DFT (LDA) predicts that HfZrTi2S4Se4 in C2/m (remark: doubtful: it includes the strain energy of another functional's geometry) has a mixing enthalpy with respect to P-3m1 HfTiS₂Se₂ and P-3m1 ZrTiS₂Se₂ of 0.045 meV atom⁻¹.